Crystal  Space group  Functional  Remark  Result
hexagonal PtMgSm  P-62m  DFT-r2SCAN  -  real part of the dielectric constant at a wavelength of 633 nm -2.2; imaginary part of the relative permittivity at 633 nm 20
monoclinic FeSc<sub>3</sub>Si<sub>3</sub>  C2/m  DFT-r2SCAN  -  EFG V<sub>zz</sub> (Fe) 2.91 ×10²¹ V/m²; EFG asymmetry (Fe) 0.04
SrPdS2  Cmcm  DFT-r2SCAN  elastically unstable  stiffness matrix element C<sub>44</sub> 19.9 GPa; stiffness matrix element C<sub>55</sub> -8.8 GPa; stiffness matrix element C<sub>66</sub> 27.7 GPa
rhombohedral silver(I) hexafluoroarsenate  R-3  DFT-r2SCAN  -  bulk-to-shear modulus ratio 2.55; v<sub>l</sub> 2.39 km/s; transverse elastic wave velocity v<sub>t</sub> 1.21 km/s; v<sub>m</sub> 1.36 km/s; T<sub>Debye</sub> 168 K; κ<sub>L</sub>,min 0.46 W/mK
RbPtO2  Cmcm  r2SCAN shifted to the HSE06 gap  -  refractive index n<sub>a</sub> at 589 nm 1.68; n (E ∥ b, λ = 589 nm) 2.02; refractive index for 589 nm light polarised parallel to the c-axis 1.37
tetragonal AlNi<sub>4</sub>Sc<sub>5</sub>  P4/mmm  DFT-r2SCAN  -  avg. Bader charge (Sc) 1.45 e; avg. Bader charge (Ni) -1.52 e; avg. Bader charge (Al) -1.18 e
Rb2LiCl3  Cmcm, No. 63  r2SCAN+rVV10  -  E_above_hull 2 meV per atom; cohesive energy (E<sub>coh</sub>) 3.43 eV/atom; crystallographic density D<sub>x</sub> 2.88 g/cm³
rhombohedral barium fluorogermanate  R-3m  DFT-r2SCAN  -  electron density-of-states effective mass 0.61 m0; effective DOS N<sub>c</sub> (T = 300 K) 1.2e+19 per cm³; CB1–CB2 separation 3.29 eV; hole effective mass m<sub>p</sub>* 3.4 m0; DOS effective mass m*<sub>DOS</sub> (holes) 3.8 m0; valence band effective density of states N<sub>v</sub> at 300 K 1.9e+20 per cm³